Simulation summary

r2SCAN run on 2H-tungsten disulphide, H interstitial adjacent to a H interstitial (Hᵢ–Hᵢ) finished: binding energy (isolated defects minus complex) for (Hᵢ–Hᵢ)× formed from Hᵢ× + Hᵢ× = 2.69 eV
HSE06 run on cubic indium sesquioxide, In-site vacancy adjacent to Zr replacing In (V_In–Zr_In) finished: binding energy (isolated defects minus complex) for Fermi level at the conduction band minimum = 1.53 eV, binding energy (isolated defects minus complex) for neutral pair from neutral constituents = 1.25 eV
HSE06 run on silicon-I, Si self-interstitial adjacent to a substitutional Au impurity (Siᵢ–Au_Si) (remark: Au_Si–Si_i(0) has rearranged away from the named sites) finished: binding energy (isolated defects minus complex) for neutral pair from neutral constituents = 3.13 eV
HSE06 run on m-hafnium dioxide, Ta replacing Hf adjacent to N replacing O (Ta_Hf–N_O) (remark: N_O–Ta_Hf(+6) has rearranged away from the named sites; N_O–Ta_Hf(+6) may not be converged; the host may rearrange around N_O(+6); N_O(+6) may not be converged) finished: binding energy (isolated defects minus complex) for Fermi level at the host's own trapped hole's level = -1.38 eV
HSE06 run on 2H-molybdenum(IV) sulfide in P6₃/mmc, No. 194, Se replacing S adjacent to N replacing S (Se_S–N_S) finished: binding energy (isolated defects minus complex) for (N_S–Se_S)× formed from N_S× + Se_S× = 0.03 eV
r2SCAN run on zinc-blende InP in F-43m, O on P's site next to Se on P's site finished: binding energy (isolated defects minus complex) for (O_P–Se_P)•• formed from O_P• + Se_P• = -0.23 eV
HSE06 run on anatase titania in I4₁/amd, No. 141, Mg replacing Ti adjacent to Mg replacing Ti (Mg_Ti–Mg_Ti) (remark: the host may rearrange around Mg_Ti–Mg_Ti(0)) finished: binding energy (isolated defects minus complex) for neutral pair from neutral constituents = 0.93 eV
HSE06 run on HZO in Pc, No. 7, Ga replacing Hf adjacent to Al replacing Hf (Ga_Hf–Al_Hf), long-range-ordered alloy finished: binding energy (isolated defects minus complex) for (Al_Hf–Ga_Hf)′′ formed from Al_Hf′ + Ga_Hf′ = 0.14 eV